SevenNet-l3i5 (machine-learned potential) run on trigonal Nb2Ti4Ta3 [P-3m1] finished: E_f = 0.04 eV per atom
DFT (PBEsol) run on monoclinic Ti2RhNi8 [C2/m] finished: V/N = 11.4 A^3/atom